We ran GGA-PBE on PbNi3SnS2 (R-3m) and found that its lattice parameter a is 5.522 Å and its c-axis lattice parameter is 14.02 Å. When SnSiO4 (P21/c) is calculated with GGA-PBEsol, the lattice parameter a is 5.274 Å, the unit-cell parameter b is 4.552 Å, the c-axis lattice parameter is 5.286 Å, the density is 5.931 g/cm³, the average nearest-neighbor distance ⟨dNN⟩ is 1.820 Å and the lattice parameter β (conventional cell) is 111.5 °.